GGA-PBEsol predicts that Ca substituting for Zr in ZrTe (P-6m2) (25% Ca) has a DOS near EF (about ±0.4 eV) of 0.696 states/eV per atom. GGA-PBEsol predicts that Ni substituting for Fe (site 2 of 2) in Fe2CoPt3 (P4/mmm) (25% Ni) has a DOS near EF (about ±0.4 eV) of 1.081 states/eV per atom, a spin polarization near EF of -36.13 %, a cell spin magnetic moment of 14.76 Bohr magnetons and a largest single-site spin moment (m_max) of 2.875 Bohr magnetons. r²SCAN predicts that a Cr dopant on a Li site (Cr_Li) in FeLa2LiO6 (R-3, No. 148) (1 in 4) (remark: not the ground state) has a length of lattice vector a of 5.498 angstrom, a c-axis length of 13.20 angstrom, an average distance from the dopant site to its 6 nearest neighbors of 1.913 angstrom and a relative change in volume per atom of 2.740 %. HISS+SOC predicts that the zircon-type VBiO4 (100) surface (11.0 Å film) (remark: doubtful: it includes the strain energy of another functional's geometry) has a surface energy σ of 0.28 J m⁻². GGA-PBEsol gives AlCa3O (Pm-3m, No. 221) a compression modulus of 55 GPa. vdW-DF2 predicts that VHf2S2Se4 (Cm, No. 8) (remark: doubtful: it includes the strain energy of another functional's geometry) has an E_form of -1.15 eV per atom. GGA-PBEsol predicts that a neutral missing As atom (V_As) (site 3 of 3) in NiCu3Ca2As4 (P-4m2, No. 115) (30-atom cell) has a DOS near EF (about ±0.4 eV) of 0.449 states/eV per atom. AM05 predicts that an As dopant on a S site (As_S) in Li2K2SSe (P4mm, No. 99) (1 in 4) has a cell spin magnetic moment of 1 Bohr magnetons and a largest single-site spin moment (m_max) of 0.625 Bohr magnetons. r²SCAN predicts that a (110) film of ZrTaC (about 9 Å thick (on the ordered crystal's own axes), with Si for the outermost C) has a work function Φ of 3.82 eV. HSE gives the (001) surface of alpha-cristobalite SiO2 (P41212) (7.0 Å film) an average nearest-neighbour interatomic distance of 1.570 angstrom, a z_max − z_min of the slab's atomic positions of 6.216 angstrom and a minimum nearest-neighbour distance of 1.508 angstrom. r²SCAN+SOC predicts that Al5Ni2Zr (I4/mmm, No. 139) has a DOS near EF (about ±0.2 eV) of 0.296 states/eV per atom. r²SCAN predicts that TiZr2Co2Ge4 (Cm, No. 8) has a mean Ti–neighbor distance (6 nearest neighbors) of 2.732 angstrom and a mean Zr–neighbor distance (6 nearest neighbors) of 2.802 angstrom. HSE predicts that Na2ZnFeF6 (Amm2) has a calculated VBM–CBM gap of 2.92 eV. HSE predicts that the BiIn (101) surface (P4/nmm, No. 129) (3.5 Å film) (remark: doubtful: it includes the strain energy of another functional's geometry) has a surface energy σ of 0.36 J m⁻². optPBE-vdW gives the Cu4PtCo (10-10) surface (P-3m1, No. 164) (9.0 Å film) a work function Φ of 4.95 eV. r²SCAN predicts that a neutral S vacancy (site 5 of 6) in Zn7S6Se (Cm) (28-atom cell) has a mean outward relaxation of the nearest neighbours around the defect of -0.162 angstrom and a displacement d_max of the most displaced host atom of 0.666 angstrom.